LiGaMn2O6 in R3, spins ferromagnetic by LMBJ → hole mass (harmonic mean over directions) 3.951 m_e, largest spin moment on one atom 2.536 μB
YBi<sub>2</sub>S<sub>4</sub>Cl in C2/m, no. 12, under 1.5 GPa pressure by r²SCAN → hole mass (harmonic mean over directions) 0.801 m_e